Calculated properties

We ran vdW-DF3-opt2 on cubic Ta<sub>4</sub>SiSe<sub>8</sub> (#216) and found that its density of states N(E) averaged over approximately E<sub>F</sub> ± 0.4 eV is 0.589 states/eV per atom.